Calculated properties

Crystal, Space group, Method, Result
CaNbWO6, Pc, r²SCAN+U, formation enthalpy -2.78 eV/atom
tetragonal Ba2Pd3AgIn4, P-4m2, r²SCAN, "In 5s orbital occupancy per atom 1.4; indium 5s band centre (filled states only, Fermi level at zero) -5.47 eV; In 5p orbital occupancy per atom 2.2; indium 5p band centre (filled states only, Fermi level at zero) -2.29 eV"
monoclinic C12H14N4O2, P21/c, r²SCAN + spin-orbit coupling, SOC-induced valence-band spin splitting 0.00 meV; spin-splitting coefficient αVB 0.00 eV Å; conduction-band spin splitting 0.00 meV; CB spin-splitting coefficient α 0.00 eV Å
RbK3Na2I6, C2/m, r²SCAN+rVV10, mean atoms-in-molecules (AIM) basin volume for Rb 28.3 Å³; mean atoms-in-molecules (AIM) basin volume for K 22.9 Å³; mean atoms-in-molecules (AIM) basin volume for Na 11.1 Å³; mean atoms-in-molecules (AIM) basin volume for I 61.1 Å³
orthorhombic SrYNi2In4, Amm2, r²SCAN, Ni–In nearest-neighbor distance 2.65 Å; Y–Ni nearest-neighbor distance 2.97 Å; Sr–Ni nearest-neighbor distance 2.98 Å
PdPtAgAu, R3m, r²SCAN, spectral extent of optical hyperbolicity 0.00 eV; mean imaginary dielectric constant ε₂ due to interband transitions at wavelengths of 800 to 2500 nm 46
hexagonal TiCuGe, P-62m, r²SCAN, mean atoms-in-molecules (AIM) basin volume for Ti 11.1 Å³; mean atoms-in-molecules (AIM) basin volume for Cu 13.3 Å³; mean atoms-in-molecules (AIM) basin volume for Ge 19.1 Å³
cubic TiRuIrIn, F-43m, r²SCAN, volume 15.5 A^3/atom